Q: What does LAK on r2SCAN geometries give for an In atom (bonded to 6 O at 2.16 to 2.29 Å) in a-In–Ga–Zn–O with cation ratio In:Ga:Zn = 3:2:1 (pristine structure from quench run 3) (remark: such values missed their lab check, which had only other elements; a learned potential made the glass)?
A: The quadrupole coupling C_Q of ¹¹⁵In is -159 MHz.

Task: estimate the HSE06 ΔSCF on r2SCAN geometries result for the (In_Cd + Na_Cd) complex in CdTe (charge 0, atom: Na with 4 Te at 2.94 to 2.98 Å, part of the defect) (remark: such values missed their lab check, which had only other elements).
Answer: core-level Na 1s binding-energy shift (relative to Na on Cd's site at charge -1) 0.32 eV

Task: estimate the G0W0@ωB97X-D3(BJ)//ωB97X-D3(BJ) result for gaseous NbF2Cl2 (name: dichlorodifluoroniobium) (remark: not checked against measurements).
Answer: binding energy of occupied level 7 (counted from the highest, with levels of like energy grouped) 13.6 eV, binding energy of occupied level 8 (counted from the highest, with levels of like energy grouped) 13.9 eV, binding energy of occupied level 9 (counted from the highest, with levels of like energy grouped) 15.8 eV, binding energy of occupied level 10 (counted from the highest, with levels of like energy grouped) 16.3 eV, binding energy of occupied level 11 (counted from the highest, with levels of like energy grouped) 16.7 eV and binding energy of occupied level 12 (counted from the highest, with levels of like energy grouped) 17.2 eV

Task: estimate the r²SCAN result for V migration by the interstitial mechanism in NbB2 (space group P6/mmm) (remark: not checked against measurements; the ideal crystal is unstable in this method).
Answer: migration barrier (within the (001) plane) 1.34 eV, migration barrier (in all three dimensions) 2.00 eV, solution energy at the highest saddle (against bulk V) 9.30 eV, energy of the true interstitial above the lowest form, where it takes a host atom's site 0.99 eV and migration barrier as a true interstitial, never resting on a host atom's site 0.35 eV

Task: estimate the HSE06 result for S on As's site with added H near the interface of Al2O3 on As-terminated In0.5Ga0.5As(001) (4.0 Å into the In0.5Ga0.5As from interface 1, the upper As-terminated (001) face of In0.5Ga0.5As against Al2O3) (remark: one site in one model; its depth differs with its charge; this method missed its lab check).
Answer: transition level above valence band of In0.5Ga0.5As (+2/0) 0.17 eV

Task: estimate the r²SCAN result for one extra W atom in HfB₂ (space group P6/mmm) (on a B site, having kicked out the B atom).
Answer: magnetic moment of W 0 μB, relaxation volume 31.8 Å³, shortest W-B distance 1.98 Å and shortest W-Hf distance 2.50 Å

Task: estimate the LAK on r2SCAN geometries result for SnO2 (P42/mnm) with Pb on 2.08% of the Sn sites (5.7×10²⁰ cm⁻³) (periodic array of neutral dopants, at the undoped r2SCAN lattice, no spin-orbit coupling) (remark: not checked against measurements).
Answer: shift of the valence band edge on doping (aligned at the host's cores) -0.007 eV, spectral weight kept by the valence band edge 100 %, share of the valence band edge on Pb 0.0 %, shift of the conduction band edge on doping (aligned at the host's cores) -0.082 eV, spectral weight kept by the conduction band edge 97 % and share of the conduction band edge on Pb 5.0 %

Task: estimate the r2SCAN molecular dynamics result for one impact of a neutral 25 eV Xe atom on initially clean Si(100)-p(2×2) buckled-dimer surface with F at a coverage of 13.5 × 10¹⁴ cm⁻² (normal incidence, aimed 0.1 Å from the highest Si atom, on a line passing 1.30 Å from F 0.8 Å above the top and 1.50 Å from F 0.6 Å above the top, slab at 0 K, depth measured below the host's highest atom, negative above it) (remark: one trajectory, not a mean).
Answer: kinetic energy of the projectile (at 88.8 fs) 0.43 eV, kinetic energy of the projectile (at 130.3 fs) 0.23 eV, kinetic energy of the projectile (at 213.8 fs) 0.09 eV, kinetic energy of the projectile (at 340.7 fs) 1.02 eV, kinetic energy of the projectile (at 466.7 fs) 1.34 eV and kinetic energy of the projectile (at 550.7 fs) 1.33 eV

Q: What does r2SCAN ΔSCF on HSE06+D3(BJ) geometries give for an O atom (bonded to 3 Hf at 2.01 to 2.17 Å; 2.5 Å from the defect's centre; 4.1 Å into the amorphous HfO2 from the interface) at an O vacancy (charge 0; 3.2 Å into the amorphous HfO2 from the interface) in a stack of a-HfO₂ on monolayer WS₂ (remark: atoms' shifts narrowly missed their lab check; one small model of the interface)?
A: The core-level O 1s binding-energy shift (relative to the mean line inside the amorphous HfO2 without the defect) is 0.00 eV.

Task: estimate the HSE06 result for the point defect K_Pb in orthorhombic PbZrO₃ (4h lattice site, first shell of 8 O atoms, mean neighbour separation 2.73 Å) (remark: the host's gap is unsure; not checked against measurements).
Answer: transition level above valence band (+3/-1) 0.49 eV and transition level below conduction band (+3/-1) 3.44 eV

Task: estimate the rev-vdW-DF2 result for an ordered monolayer of the aminosilane C14H16F17NSi (O-H* + R-SiMe2(NMe2) → O-SiMe2R* + HNMe2, R = 1H,1H,2H,2H-perfluorodecyl) on hydroxylated rutile SnO2(110), with 4.7 terminal OH and 4.7 bridging OH per nm² (coverage 3.11 molecules nm⁻², 2 per surface cell) (remark: sensitive to the slab's thickness).
Answer: number of gauche bonds in the tails 0 per cell, mean number of bonds to the surface 1 per molecule and mean bond length from the molecule's Si to the surface's O 1.72 Å

Task: estimate the r2SCAN+rVV10 result for antipolar orthorhombic (Pbca) HfO2 with La on 12.5% of the cation sites and compensating vacancies on 3.12% of the O sites (clamped to the polar phase's (111) plane at -2% biaxial strain, in its own lowest orientation, one quasi-random Hf28La4O62 cell).
Answer: mean Bader charge of La 2.14 e, mean Bader charge of Hf 2.71 e and mean Bader charge of O -1.36 e

Task: estimate the HSE06 result for the (C_O + P_Si) complex in α-quartz SiO₂ (spin magnetic moments of 1 and 2 μB in charge states +2 and +1, respectively, metastable in charge state +1) (remark: one charge is never the lowest (negative U); it has rearranged away from the named sites; the pair isn't bound at some charges).
Answer: transition level above valence band (+2/+1) 3.44 eV and transition level below conduction band (+2/+1) 4.38 eV

Q: What does HSE06 (partly with r2SCAN force constants) + T-matrix and Boltzmann transport give for Ir on Ga's site in β-Ga2O3 (space group C2/m) (octahedral Ga site, neutral, 1e20 defects/cm³) (remark: the same calculation in r2SCAN missed its lab check)?
A: The mean phonon-defect scattering rate from the force-constant change alone (1.5 THz) is 0.55 ns⁻¹, the mean phonon-defect scattering rate from the force-constant change alone (2 THz) is 2.0 ns⁻¹, the mean phonon-defect scattering rate from the force-constant change alone (3 THz) is 6.3 ns⁻¹, the mean phonon-defect scattering rate from the force-constant change alone (4 THz) is 27 ns⁻¹ and the mean phonon-defect scattering rate from the force-constant change alone (6 THz) is 49 ns⁻¹.

Q: What does r²SCAN give for Ba,Ta-codoped polar orthorhombic Hf₀.₅Zr₀.₅O₂ (Pca2₁) with 3.12% Ba and 6.25% Ta on the cation sites (relaxed lattice parameters and positions (zero stress), one Zr₁₅Hf₁₄Ta₂BaO₆₄ SQS, no configurational averaging) (remark: not checked against measurements)?
A: The lattice constant a is 5.287 Å, the lattice constant b is 5.069 Å and the lattice constant c is 5.099 Å.

Task: estimate the r2SCAN+rVV10 result for initially bare hexagonal La2O3(0001), after replacing 3.3 O per nm² by 2 Br each (1.20 nm² cell) (remark: a rebuilt layer, which a real surface needn't reach).
Answer: number of broken back bonds in the cell 22

Task: estimate the r2SCAN+rVV10 result for WSe₂ (space group P6₃/mmc) (polytype 2H, tensile axis [101̄0], other σ_ij = 0).
Answer: distance between the W-Se neighbours that the load stretches most (at 27.5% tensile strain) 2.899 Å, distance between the W-Se neighbours that the load stretches most (at 30% tensile strain) 2.961 Å and distance between the W-Se neighbours that the load stretches most (at 32.5% tensile strain) 3.036 Å

Q: What does rev-vdW-DF2 give for niobium cluster (n = 2) on a bare InP(110) substrate (lowest energy found, reactions with the surface allowed) (remark: the same calculation in r2SCAN+rVV10 missed its lab check; an atom lies within the surface; the lowest form lies wholly beneath the top layer; it reacts with the surface, and a lower structure may well be missing)?
A: The energy per atom relative to the bulk metal is 0.68 eV.

Task: estimate the r2SCAN on r2SCAN+rVV10 geometries result for an isolated slab with 6 metal-atom layers built from bulk non-polar Pbcn ZrO₂ in the (100) orientation ((a, b, c) = (5.0, 5.6, 5.2) Å for indexing, 2:1 F-for-O exchange on both faces, 1 O replaced per face per 29 Å² cell) (remark: not checked against measurements; the Pbcn crystal isn't quite a minimum).
Answer: surface energy (mean of both faces, relative to the crystal and free HF and H2O at 0 K) 0.36 J/m2, energy relative to the bulk monoclinic (P21/c) phase and free HF and H2O at 0 K 235.8 meV per cation and magnitude of the difference between its faces' vacuum levels 0.02 eV

Q: What does r2SCAN-D4/SMD//B3LYP-D4 give for the HfF₃-NH₂ + HCl reaction in water (Hf–N cleavage, cluster model of an oxidized Hf nitride surface) (3 additional explicit water molecules, 1 M preassociated etchant, incoming ligand binds to the metal first) (remark: this method missed its lab check; the change with temperature is unreliable; the metal has fewer neighbors than in many solids, so may react far more easily than its film; the metal may hold too few waters; ωB97M-V's barriers on metals are below measured ones)?
A: The log10 of the Eyring rate per bond in s⁻¹ (80 °C, 1 mol/L of preassociated etchant) is 6.1.

Task: estimate the r2SCAN+rVV10//rev-vdW-DF2 result for the reaction Ir(CH2CHCHCH2)(Cp)* → Ir(CH2CHCHCH2)* + (Cp)* on Ir(211) precovered with 1.6 (Cp) per nm² (in-plane cell area 1.82 nm²) (remark: the same calculation in rev-vdW-DF2 missed its lab check on clean surfaces' barriers; the barrier may be too high, as the path starts above the reactants' lowest state; DFT didn't follow the whole path).
Answer: activation barrier from the adsorbed reactant 1.57 eV and energy of the transition state relative to the gas-phase reactant -2.74 eV

Q: What does HSE06 ΔSCF on r2SCAN+rVV10 geometries give for a Cl atom (bonded to Hf of the surface) of reacted PCl3 (split into Cl2P (on Hf and O) and Cl (on Hf)) on hydroxyl-covered monoclinic HfO₂(1̄11) with OH densities of 2.3 nm⁻² (terminal) and 2.3 nm⁻² (bridging) (coverage 0.76 × 10¹⁴ cm⁻²) (remark: not checked against measurements; other products may be lower)?
A: The core-level Cl 2p3/2 binding-energy shift (relative to Cl bonded to P in gaseous PCl3) is -3.63 eV.

Task: estimate the r2SCAN+rVV10 result for a surface N atom (bonded to 2 H and Si, and to Zr of the adsorbate; donating an H bond to N; level with the adsorbate-free surface's top heavy atom; one of 2 alike) beside intact adsorbed ZrCl4 on β-Si3N4(10-10) with 4.5 NH2 and 4.5 NH per nm² (coverage 0.76 per nm²).
Answer: shortest bond length N-H 1.02 Å, longest bond length N-H 1.04 Å, bond length N-Si 1.79 Å, bond length N-Zr (to the adsorbate) 2.33 Å and hydrogen-bond length from H to its acceptor (donated to N) 1.83 Å

Q: What does B3LYP-D4/C-PCM give for the aqueous oxidation of the Si-H bond of Si-H on the dimer of a nine-atom cage cut from Si(100) and capped with H (a cluster model of silicon) by H2O2 with F⁻ (3 further explicit waters, etchant at 1 mol/L, its parts already together, multistep oxidation) (remark: this method missed its lab check)?
A: The Gibbs energy rise at 25 °C (between the two points that set ωB97M-V's barrier) is 117.6 kJ/mol.